HgPbS₂ (P4̄m2, No. 115), at 1 GPa; PET-OMAD-S (machine-learned potential) (remark: without LO-TO splitting); highest optical phonon frequency at Γ 253 1/cm
MgZn₂Se₃ (Pmn2₁, No. 31), in the MgZn₂S₃ lattice; HSE; theoretical VBM–CBM gap 3.4 eV
YFCl2 (P63/mmc); B3PW91; theoretical Eg (direct) 6.257 eV
ordered Cs₀.₅KRb₀.₅AuP (Pm, No. 6), (001)-plane biaxial strain: -1%; GGA-PBEsol (remark: without LO-TO splitting); highest optical phonon frequency at Γ 314 1/cm
CaTiF₆ (Fm3̄m, No. 225), uniaxially strained by -1% along [110]; N12; average ε∞ 2.082; long-wavelength refractive index n∞ averaged over polarisation directions 1.443
Li₃Tl₂Br₅ (C2/m, No. 12), (001)-plane biaxial strain: -0.5%; DD-r²SCANH+SOC; theoretical VBM–CBM gap 4.7 eV
CsCdBiCl₆ (P312, No. 149); r²SCAN+SOC; theoretical VBM–CBM gap 3.3 eV
BaCaF2 (R-3m), +0.8% uniaxial strain along [11-20]; HSE; V/N 27 A^3/atom
Sr₂CdTeO₆ (Fm3̄m, No. 225); mBEEF; V/N 14 A^3/atom
BaMgOS (P6₃mc, No. 186); PBEsol+U; theoretical VBM–CBM gap 3.2 eV
ordered Sr₀.₅Ca₀.₅Au (Fm3̄m, No. 225); DFT-LDA; V/N 24 A^3/atom
In2Al2AsP3 (R3m); HISS+SOC; theoretical Eg (direct) 2.034 eV
Mg₃Ta₂NbPt₆ (Cmmm, No. 65); GGA-PBEsol; theoretical VBM–CBM gap 0.0 eV
Rh₃P₃I₅Cl (P31m, No. 157); r²SCAN+D3(BJ); V/N 25 A^3/atom
B20 CoSi (P2₁3, No. 198), uniaxially strained by -1.2% along [110]; PBEsol+DMFT; maximum dynamically screened moment of a d shell in the paramagnetic state 0.060 μB; largest equal-time local magnetic moment of any d shell 1.312 μB; quasi-particle mass in units of the bare band mass 1.272
BeZnS₂ (Pmn2₁, No. 31); SevenNet-l3i5+D3(BJ) (machine-learned potential); elastic-constant Debye temperature TD 440.4 K
Ga₄N₃As (P3m1, No. 156), uniaxially strained by +3% along [11̄00], zero transverse strain; DFT-LDA; density of states within about 0.2 eV of the Fermi energy 0.095 states/eV per atom
MnSeF (P3m1, No. 156), applied [112̄0]–[11̄00] shear of +1.5%; PBEsol+DMFT; maximum dynamically screened moment of a d shell in the paramagnetic state 4.512 μB; largest equal-time local magnetic moment of any d shell 4.577 μB
ordered Ga₀.₄Al₀.₆P₀.₆As₀.₄ (R3m, No. 160), (0001)-plane biaxial strain: +1%; GFN1-xTB (tight binding); energy difference ΔE with respect to the unstrained lattice 1.898 meV per atom; mean in-plane stress σ∥ (positive = tensile) 1.351 GPa
Fe₃CoS₄ (I4̄2m, No. 121); HSE06+D3(BJ); K0 71 GPa
TaVMoS₆ (P3m1, No. 156); DFT-LDA; density of states within about 0.2 eV of the Fermi energy 0.537 states/eV per atom; spin polarization near the Fermi level -17.74 %; largest on-site spin moment 0.602 μB
MgZrN₂ (R3̄m, No. 166), at 15 GPa; r²SCAN; change in cell volume -6.629 %
CaZnP (C2/m, No. 12), uniaxially strained by +2% along [010]; HSE (remark: without LO-TO splitting); highest optical phonon frequency at Γ 284 1/cm
Cs₃Rb₂AgSb₂ (R3̄m, No. 166); r²SCAN; enthalpy of formation -0.5 eV atom⁻¹